{"formula": "S at the [1-10]-tilt Σ3 (112) coherent twin boundary in body-centered cubic Mo", "case": "segregant areal density 1.37 nm^-2", "xc": "RPBE", "remark": "the same calculation in r2SCAN missed its lab check", "segregation energy at the most favorable segregation site, referenced to the lowest-energy bulk Mo site (negative means segregation is favorable) [eV]": -0.54}